the study of a molecule's splitting in DFT (r2SCAN, on a path from the gas that only a learned potential relaxed) predicts that FeNi8 (301) in I4/mmm, #139 (remark: on (301)) has an energy barrier for dissociating gaseous H2 on the surface (r²SCAN) of 0 eV.
DFT-r2SCAN gives Ba7Bi2O2Pb in I4/mmm, #139 a mass per unit volume of 6.27 g cm⁻³, an E_coh of 3.93 eV/atom and a D(EF) of 0.005 per eV per atom.
DFT-r2SCAN gives GeN4SnZn2 in Pmn21, #31 a lowest antisite pair formation energy of 0.42 eV.
r2SCAN+rVV10 gives Na3NiF6 in P21/c a mass per unit volume of 3.40 g cm⁻³, a formation energy ΔEcp relative to the most competing phases of 0 meV per atom and an E_coh of 4.00 eV/atom.
r2SCAN+rVV10 predicts that the neutral selenium vacancy (VSe) in CdInPSe in R3m, #160 (Se-rich) has an E_f of 2.84 eV.
DFT-HSE06 gives AlIn17Mo3O36 in P1, #1 a mean atomic volume of 12.1 Å³/atom.
a search for surface states (r2SCAN) predicts that AcAlO3 in Pm-3m (face: (2 1 0)) has a calculated part of the energy gap Eg taken up by surface states of 0.62 eV, a calculated intrusion of filled surface bands into the bulk gap of 0.15 eV and a calculated energy depth to which empty surface states extend into the bandgap of 0.47 eV.
r2SCANh gives YCuTe2 in P2/m a net spin moment of 0.00 Bohr magnetons per atom.